## Ba2RhSn6 [P-3m1]
DFT (r2SCAN) results
plasma frequency: 3.11 eV
rms Fermi velocity: 4.98 ×10⁵ m/s
resistivity times mean free path: 27.7 ×10⁻¹⁶ Ω m²
lowest plasma frequency: 3.10 eV
highest plasma frequency: 3.14 eV
resistivity times mean free path along best axis: 27.5 ×10⁻¹⁶ Ω m²

## LaIr2GaSi [P4/nmm]
DFT (r2SCAN) results
plasma frequency: 4.06 eV
rms Fermi velocity: 4.23 ×10⁵ m/s
resistivity times mean free path: 13.6 ×10⁻¹⁶ Ω m²
lowest plasma frequency: 3.30 eV
highest plasma frequency: 4.38 eV
resistivity times mean free path along best axis: 11.9 ×10⁻¹⁶ Ω m²

## InTiHf₆ [P4/mmm]
DFT (r2SCAN) results
plasma frequency: 2.67 eV
rms Fermi velocity: 2.17 ×10⁵ m/s
resistivity times mean free path: 16.3 ×10⁻¹⁶ Ω m²
lowest plasma frequency: 2.32 eV
highest plasma frequency: 2.82 eV
resistivity times mean free path along best axis: 14.5 ×10⁻¹⁶ Ω m²

## SnPdAs [F-43m]
DFT (r2SCAN) results
plasma frequency: 6.14 eV
rms Fermi velocity: 7.16 ×10⁵ m/s
resistivity times mean free path: 9.92 ×10⁻¹⁶ Ω m²

## YScNiRu [F-43m]
DFT (r2SCAN) results
plasma frequency: 3.93 eV
rms Fermi velocity: 5.52 ×10⁵ m/s
resistivity times mean free path: 19.4 ×10⁻¹⁶ Ω m²
spin polarisation of current: -1 %

## AlAu₂Mg₃Y₃ [P-62m]
DFT (r2SCAN) results
plasma frequency: 3.81 eV
rms Fermi velocity: 4.27 ×10⁵ m/s
resistivity times mean free path: 16.1 ×10⁻¹⁶ Ω m²
lowest plasma frequency: 2.96 eV
highest plasma frequency: 5.10 eV
resistivity times mean free path along best axis: 10.2 ×10⁻¹⁶ Ω m²

## GaPd₈ [I4/mmm]
DFT (r2SCAN) results
plasma frequency: 5.59 eV
rms Fermi velocity: 3.77 ×10⁵ m/s
resistivity times mean free path: 7.45 ×10⁻¹⁶ Ω m²
lowest plasma frequency: 5.36 eV
highest plasma frequency: 6.02 eV
resistivity times mean free path along best axis: 6.69 ×10⁻¹⁶ Ω m²

## Co₇Mn₂Hf₃ [R-3m]
DFT (r2SCAN) results
plasma frequency: 2.85 eV
rms Fermi velocity: 2.27 ×10⁵ m/s
resistivity times mean free path: 16.9 ×10⁻¹⁶ Ω m²
lowest plasma frequency: 2.76 eV
highest plasma frequency: 2.90 eV
resistivity times mean free path along best axis: 16.2 ×10⁻¹⁶ Ω m²

## CuPdHf₄P₂ [Pm]
DFT (r2SCAN) results
plasma frequency: 3.16 eV
rms Fermi velocity: 3.61 ×10⁵ m/s
resistivity times mean free path: 19.0 ×10⁻¹⁶ Ω m²
lowest plasma frequency: 2.01 eV
highest plasma frequency: 4.46 eV
resistivity times mean free path along best axis: 10.0 ×10⁻¹⁶ Ω m²

## InPt₄La₂Sb₃ [P-4m2]
DFT (r2SCAN) results
plasma frequency: 4.17 eV
rms Fermi velocity: 6.59 ×10⁵ m/s
resistivity times mean free path: 19.7 ×10⁻¹⁶ Ω m²
lowest plasma frequency: 3.58 eV
highest plasma frequency: 4.43 eV
resistivity times mean free path along best axis: 17.5 ×10⁻¹⁶ Ω m²

## SnZnHf₄C₂ [P-6m2]
DFT (r2SCAN) results
plasma frequency: 3.79 eV
rms Fermi velocity: 5.81 ×10⁵ m/s
resistivity times mean free path: 21.1 ×10⁻¹⁶ Ω m²
lowest plasma frequency: 1.42 eV
highest plasma frequency: 4.54 eV
resistivity times mean free path along best axis: 15.2 ×10⁻¹⁶ Ω m²

## PuAg₃I₂Cl₆ [C2/m]
r2SCAN+U results
plasma frequency: 0.93 eV
rms Fermi velocity: 1.38 ×10⁵ m/s
resistivity times mean free path: 85.0 ×10⁻¹⁶ Ω m²
lowest plasma frequency: 0.62 eV
highest plasma frequency: 1.14 eV
resistivity times mean free path along best axis: 63.5 ×10⁻¹⁶ Ω m²

## ZnPt₂Sr [R-3m]
DFT (r2SCAN) results
plasma frequency: 3.46 eV
rms Fermi velocity: 5.15 ×10⁵ m/s
resistivity times mean free path: 21.9 ×10⁻¹⁶ Ω m²
lowest plasma frequency: 3.16 eV
highest plasma frequency: 4.00 eV
resistivity times mean free path along best axis: 17.0 ×10⁻¹⁶ Ω m²

## IrNi₄Ti [C2/m]
DFT (r2SCAN) results
plasma frequency: 3.85 eV
rms Fermi velocity: 2.87 ×10⁵ m/s
resistivity times mean free path: 10.3 ×10⁻¹⁶ Ω m²
lowest plasma frequency: 3.18 eV
highest plasma frequency: 4.16 eV
resistivity times mean free path along best axis: 8.91 ×10⁻¹⁶ Ω m²

## AlScSi₂ [I-4m2]
DFT (r2SCAN) results
plasma frequency: 4.16 eV
rms Fermi velocity: 5.19 ×10⁵ m/s
resistivity times mean free path: 16.4 ×10⁻¹⁶ Ω m²
lowest plasma frequency: 3.91 eV
highest plasma frequency: 4.61 eV
resistivity times mean free path along best axis: 12.2 ×10⁻¹⁶ Ω m²

## AlB2-type USi₂
DFT (r2SCAN) results
plasma frequency: 2.77 eV
rms Fermi velocity: 2.81 ×10⁵ m/s
resistivity times mean free path: 21.0 ×10⁻¹⁶ Ω m²
lowest plasma frequency: 1.96 eV
highest plasma frequency: 3.09 eV
resistivity times mean free path along best axis: 17.5 ×10⁻¹⁶ Ω m²

## PtMn₄Hf₅ [P4/mmm]
DFT (r2SCAN) results
plasma frequency: 3.28 eV
rms Fermi velocity: 2.99 ×10⁵ m/s
resistivity times mean free path: 15.4 ×10⁻¹⁶ Ω m²
lowest plasma frequency: 1.48 eV
highest plasma frequency: 3.88 eV
resistivity times mean free path along best axis: 11.2 ×10⁻¹⁶ Ω m²

## Rh₃YC [Pm-3m]
DFT (r2SCAN) results
plasma frequency: 1.95 eV
rms Fermi velocity: 4.75 ×10⁵ m/s
resistivity times mean free path: 72.3 ×10⁻¹⁶ Ω m²

## La8As3P3N [R-3m]
r2SCAN+rVV10 results
plasma frequency: 2.46 eV
rms Fermi velocity: 4.10 ×10⁵ m/s
resistivity times mean free path: 35.1 ×10⁻¹⁶ Ω m²
lowest plasma frequency: 2.33 eV
highest plasma frequency: 2.53 eV
resistivity times mean free path along best axis: 33.6 ×10⁻¹⁶ Ω m²

## MgSr₂ [P4/mmm]
DFT (r2SCAN) results
plasma frequency: 3.41 eV
rms Fermi velocity: 4.36 ×10⁵ m/s
resistivity times mean free path: 20.5 ×10⁻¹⁶ Ω m²
lowest plasma frequency: 3.05 eV
highest plasma frequency: 3.58 eV
resistivity times mean free path along best axis: 19.7 ×10⁻¹⁶ Ω m²

## InRhZr₂ [P4/mmm]
DFT (r2SCAN) results
plasma frequency: 3.49 eV
rms Fermi velocity: 3.58 ×10⁵ m/s
resistivity times mean free path: 15.6 ×10⁻¹⁶ Ω m²
lowest plasma frequency: 3.48 eV
highest plasma frequency: 3.50 eV
resistivity times mean free path along best axis: 15.4 ×10⁻¹⁶ Ω m²

## Ga₃RhCa₂ [R-3m]
DFT (r2SCAN) results
plasma frequency: 4.93 eV
rms Fermi velocity: 6.69 ×10⁵ m/s
resistivity times mean free path: 14.3 ×10⁻¹⁶ Ω m²
lowest plasma frequency: 4.76 eV
highest plasma frequency: 5.01 eV
resistivity times mean free path along best axis: 13.7 ×10⁻¹⁶ Ω m²

## Fe₂TmB₂ [I4/mmm]
DFT (r2SCAN) results
plasma frequency: 4.28 eV
rms Fermi velocity: 5.08 ×10⁵ m/s
resistivity times mean free path: 14.7 ×10⁻¹⁶ Ω m²
lowest plasma frequency: 4.00 eV
highest plasma frequency: 4.78 eV
resistivity times mean free path along best axis: 13.7 ×10⁻¹⁶ Ω m²

## ScAl2 [P63/mmc]
DFT (r2SCAN) results
plasma frequency: 3.99 eV
rms Fermi velocity: 4.56 ×10⁵ m/s
resistivity times mean free path: 15.1 ×10⁻¹⁶ Ω m²
lowest plasma frequency: 3.94 eV
highest plasma frequency: 4.09 eV
resistivity times mean free path along best axis: 14.8 ×10⁻¹⁶ Ω m²